First-principles data

Q: What does r²SCAN give for the recoil ejection of MoH from the surface of surface obtained by adding 7.2 H atoms per nm² to bare Mo(110) (MoH with its shared ligands kicked outward normal to the surface, its Mo bonded to 10 surface Mo and 1 surface H atoms, its H atoms making 2 bonds to surface Mo, Mo 1.11 Å under the uppermost atom, 0.84 nm², 0 K)?
A: The mean Bader charge of the H bonded to it (before the kick) is -0.43 e and the mean Bader charge of the Mo bonded to it (before the kick) is 0.11 e.